Simulation summary

DFT-LDA run on trigonal TaAlN2 (space group P3m1) finished: density of states within about 0.2 eV of the Fermi level = 0.491 states/eV per atom, mean Fermi velocity = 3.177 10⁵ m/s
GGA-PBEsol run on c-BP, (001) biaxial strain, ε = -3% finished: shear modulus (Hill average) = 172.6 GPa, Young's modulus (Hill average) = 402.5 GPa, energy relative to the unstrained cell = 26.91 meV/atom, mean in-plane stress, positive in tension = -12.98 GPa, Poisson's ratio (Hill average) = 0.166 [measured: unstrained BP (F-43m): shear modulus 136 GPa, Young's modulus 324 GPa, Poisson's ratio 0.19]
HSE06@PBE run on zinc-blende AlAs (space group F-43m) finished: computed band gap = 2.09 eV [measured: band gap 2.16 eV (298 K)]
GGA-PBEsol run on tetragonal IrCuAl4 (space group I422) finished: lowest optical phonon at the zone centre (negative if imaginary) = 130.2 cm⁻¹